Simulation summary

[hybrid DFT (HSE06)] Ta4 V1 W1 (space group P4/mmm): density of states within about 0.2 eV of the Fermi energy = 0.944 states/eV per atom
[DFT (PBEsol)] CdHgZn6Te8 (space group P3m1): elastic constant C13 = 28.58 GPa, elastic constant C33 = 91.53 GPa, elastic constant C44 = 16.90 GPa, Poisson's ratio (Hill) = 0.312, longitudinal wave velocity of the polycrystalline aggregate = 3.494 km s⁻¹, transverse acoustic velocity v_T in polycrystalline form = 1.826 km s⁻¹
[DFT (r2SCAN)] Co2 Cr1 Zn1 (space group Fm-3m): atomic volume = 11.3 Å³ per atom
[HISS] Ga1 N5 Sc4 (space group Immm), in the unit cell of Sc4InN5: computed band-gap energy = 2.10 eV
[MACE-MPA-0 (machine-learned potential)] Bi1 Fe1 La3 (space group R3m), +2% biaxial strain in (0001), no Poisson relaxation: strain energy = 8.515 meV/atom, mean in-plane stress σ_∥ (positive = tensile) = 2.195 GPa
[hybrid DFT (HSE06)] Cs1 O4 Rb2 Re1 (space group I-4), +2.4% equibiaxial strain in (001): computed minimum direct band gap = 3.378 eV, strain energy = 3.488 meV/atom, mean in-plane stress σ_∥ (positive = tensile) = 1.013 GPa
[DFT (LDA)] Ca1 Cl6 Rb1 Sb1 (space group P312) (remark: doubtful: it relaxed to a cell whose proportions differ from the given one's by over 8%): atomic volume = 30.3 Å³ per atom
[optB86b-vdW] Cs1 H4 Pd1 Rb1 (space group P-4n2): formation energy referenced to the P42/mnm phases of Cs2PdH4 and Rb2PdH4 = 6.567 meV/atom
[PBEsol+DMFT] N4 Nb1 V3 (space group Pmm2): largest lasting magnetic moment of any d shell in the paramagnetic regime = 0.087 μ_B, highest instantaneous on-site magnetic moment of the d electrons = 1.667 μ_B, quasiparticle mass renormalisation = 1.213
[DFT (PBEsol)] Hg1 Mg1 Se5 Zn3 (space group R3m): lowest zone-center optical phonon frequency (negative if imaginary) = 23.55 cm^-1, κ_l,avg (300 K) = 2.432 W m-1 K-1, κ_ph(300 K) perpendicular to the c axis = 3.255 W m-1 K-1, directionally averaged lattice thermal conductivity at 300 K without isotope scattering = 2.507 W m-1 K-1
[DFT (PBEsol)] Hg5 Se3 Te2 (space group C2/m): density of states within about 0.2 eV of the Fermi energy = 0.442 states/eV per atom
[optB86b-vdW] Ge2 Hg1 Ni1 Y1 (space group I-4m2): density of states within about 0.2 eV of the Fermi energy = 0.276 states/eV per atom
[WC] As1 Ba3 H3 Mg3 Sb2 (space group R3): atomic volume = 23.6 Å³ per atom
[hybrid DFT (HSE06)] Nb2 Ru1 (space group I4/mmm): density of states within about 0.2 eV of the Fermi energy = 0.503 states/eV per atom, mean magnitude of the group velocity on the Fermi surface = 5.764 10⁵ m/s
[PET-MAD-S 1.6 (machine-learned potential)] Cd4 S1 Te3 (space group I-42m): elastic constant C44 = 19.82 GPa, highest Gamma-point phonon wavenumber of the calculated cell = 242.1 cm^-1, Poisson's ratio (Hill) = 0.353, longitudinal wave velocity of the polycrystalline aggregate = 3.301 km s⁻¹, transverse acoustic velocity v_T in polycrystalline form = 1.575 km s⁻¹, Debye temperature derived from elastic moduli = 165.2 K
[r2SCAN+rVV10] Cd2 Mg1 O4 Zn1 (space group Imma): ΔE_f = -1.76 eV atom⁻¹
[DFT (PBEsol)] MgHg4Se2Te3 (space group R3m): ΔE_f = -0.29 eV atom⁻¹
[BEEF-vdW] Au2Br3Cl (space group Pm) (remark: doubtful: it relaxed to a cell whose proportions differ from the given one's by over 8%): density of states within about 0.2 eV of the Fermi energy = 0.848 states/eV per atom
[DFT (PBEsol)] Cu4 Sn1 Zr1 (space group F-43m): density of states within about 0.2 eV of the Fermi energy = 0.903 states/eV per atom
[DFT (r2SCAN)] Be2 Se1 Te1 (space group I-42d): relative permittivity ε_r (electronic contribution, averaged over directions) = 6.320, zero-frequency electronic refractive index (directional average) = 2.514, double refraction (n_e − n_o) = 0.004
[HISS+SOC] Au3 Ru1 (space group Pm-3m): computed band-gap energy = 0.00 eV
[DFT (r2SCAN)] Ba1 F2 Mg1 (space group R-3m): D_calc = 3.543 g/cm^3, average distance from each atom to its closest neighbor = 2.159 Å, a-axis length = 4.304 Å, c = 17.49 Å, ⟨d⟩ from the Mg site to its 2 NNs = 1.995 Å
[PET-MAD-S 1.6 (machine-learned potential)] Ag2 Ca1 Mg2 (space group I4/mmm): lowest zone-center optical phonon frequency (negative if imaginary) = 88.04 cm^-1
[mBEEF] Al1 Ga1 Zn2 (space group C2/m), pressure: 8 GPa: density of states within about 0.2 eV of the Fermi energy = 0.280 states/eV per atom, mean magnitude of the group velocity on the Fermi surface = 14.22 10⁵ m/s